1. ilmenite-type LiNbO₃ (#148), P-for-O substitution (P_O), site fraction 1/24: HSE06 substitution energy 6.39 eV